DFT results

Ba2TiSnO6 (space group P4mm), +2% biaxial strain in (001), no Poisson relaxation by rigid-ion Morse (force field) (remark: doubtful) -> energy relative to the unstrained cell 11.37 meV/atom, mean in-plane stress, positive in tension 6.429 GPa
cubic strontium titanium trioxide (space group Pm-3m), -1.6% axial strain in the [111] direction by PET-OMAD-S (machine-learned potential) -> energy relative to the unstrained cell 2.639 meV/atom, uniaxial stress, positive in tension -4.533 GPa
Zn6STe5 (space group Cm), +1% biaxial strain in the (010) plane by Stillinger-Weber (force field) -> energy relative to the unstrained cell 1.723 meV/atom, mean in-plane stress, positive in tension 1.005 GPa
Ge3Si (space group P-6m2), +1% axial strain in the [0001] direction by PET-OMAD-S (machine-learned potential) -> energy relative to the unstrained cell 0.957 meV/atom, uniaxial stress, positive in tension 1.340 GPa
NaAgCl2 (space group P4/mmm), +2.4% biaxial strain in (110), no Poisson relaxation by DFT-PBEsol -> energy relative to the unstrained cell 5.808 meV/atom, mean in-plane stress, positive in tension 1.921 GPa
stannite CuZn2GaS4, +1.5% strain along [001], no Poisson relaxation by PET-OMat-S (machine-learned potential) -> energy relative to the unstrained cell 1.409 meV/atom, uniaxial stress, positive in tension 1.502 GPa
MgZnW2O8 (space group P2), +2.4% axial strain in the [001] direction by DFT-PBEsol -> energy relative to the unstrained cell 3.904 meV/atom, uniaxial stress, positive in tension 4.985 GPa
Fe2Co (space group Fmmm), +0.75% biaxial strain in the (010) plane by MEAM (force field) -> energy relative to the unstrained cell 1.557 meV/atom, mean in-plane stress, positive in tension 2.842 GPa
SnSi4Ge5 (space group I-4m2), +3% biaxial strain in the (001) plane, other dimensions held by PET-OMAD-S (machine-learned potential) -> energy relative to the unstrained cell 18.57 meV/atom, mean in-plane stress, positive in tension 4.127 GPa
Pb5S3Te2 (space group R-3m), (0001) in-plane biaxial strain of +1.6% by MACE-MPA-0 (machine-learned potential) -> energy relative to the unstrained cell 2.815 meV/atom, mean in-plane stress, positive in tension 0.922 GPa
In4PBi3 (space group Amm2), +0.5% uniaxial strain along [010] by MACE-MPA-0 (machine-learned potential) -> energy relative to the unstrained cell 0.053 meV/atom, uniaxial stress, positive in tension 0.121 GPa
AlPS4 (space group I222), +2.4% biaxial strain in the (001) plane, other dimensions held by MACE-MPA-0+D3(BJ) (machine-learned potential) (remark: doubtful: it relaxed to a cell whose proportions differ from the given one's by over 8%) -> energy relative to the unstrained cell 6.347 meV/atom, mean in-plane stress, positive in tension 1.696 GPa
epsilon-elemental iron, -3% axial strain in the [11-20] direction by PET-OMAD-S (machine-learned potential) -> energy relative to the unstrained cell 14.52 meV/atom, uniaxial stress, positive in tension -16.24 GPa
SnGeSi6 (space group Amm2), +0.8% axial strain in the [010] direction by GFN1-xTB (tight binding) -> energy relative to the unstrained cell 0.482 meV/atom, uniaxial stress, positive in tension 0.842 GPa
Mg3CdZn2O6 (space group P3m1), +1% axial strain in the [11-20] direction by SevenNet-l3i5 (machine-learned potential) -> energy relative to the unstrained cell 0.407 meV/atom, uniaxial stress, positive in tension 1.002 GPa
Ag4CuInSn2 (space group Pm), -3% biaxial strain in (010), no Poisson relaxation by PET-OMat-S (machine-learned potential) -> energy relative to the unstrained cell 16.10 meV/atom, mean in-plane stress, positive in tension -4.698 GPa
NiCu2Al (space group P2/m), (001) in-plane biaxial strain of +1% by PET-OMat-S (machine-learned potential) -> energy relative to the unstrained cell 2.159 meV/atom, mean in-plane stress, positive in tension 2.800 GPa
MnFe2Co4Ni5 (space group Pmmm), +3.6% uniaxial strain along [001] by MACE-MPA-0 (machine-learned potential) -> energy relative to the unstrained cell 6.716 meV/atom, uniaxial stress, positive in tension 5.632 GPa
willemite-II trisilicon tetranitride, -1% axial strain in the [111] direction by DFT (LDA) -> energy relative to the unstrained cell 1.609 meV/atom, uniaxial stress, positive in tension -5.208 GPa
CdHgSTe (space group P3m1), (0001) in-plane biaxial strain of +2% by DFT-PBEsol -> energy relative to the unstrained cell 5.204 meV/atom, mean in-plane stress, positive in tension 1.455 GPa
SiGe (space group Ama2), -1% axial strain in the [010] direction by Tersoff (force field) -> energy relative to the unstrained cell 0.697 meV/atom, uniaxial stress, positive in tension -1.048 GPa
stannous sulfide (space group Pnma), +3% biaxial strain in (100), no Poisson relaxation by DFT-PBEsol -> energy relative to the unstrained cell 12.13 meV/atom, mean in-plane stress, positive in tension 2.595 GPa
1T-PtS2 (space group P-3m1), -2.4% biaxial strain in the (0001) plane by GFN1-xTB (tight binding) -> energy relative to the unstrained cell 0.830 meV/atom, mean in-plane stress, positive in tension -0.076 GPa
TiTaC2 (space group R-3m), +1.5% biaxial strain in the (0001) plane by PET-OMat-S (machine-learned potential) -> energy relative to the unstrained cell 8.307 meV/atom, mean in-plane stress, positive in tension 8.175 GPa